Computed values

crystal  case  functional  remark  d_Si-Si [Å]  bonded Si–Ge distance [Å]  substrate–adsorbate bond distance d(Si–F) [Å]  substrate–adsorbate bond distance d(Si–N) [Å]
bare Si0.5Ge0.5(100) slab with surface dimers buckled in a p(2 × 2) pattern  surface Si atom (bonded to Si and Ge, and to F and N of the adsorbate; 0.4 Å below the adsorbate-free surface's top heavy atom) beside reacted NF3 (split into FN (on Ge and Si), F (on Si) and F (on Ge)), at a coverage of 0.82/nm²  r2SCAN+rVV10  one random arrangement of the alloy; other products may be lower  2.35  2.39  1.60  1.76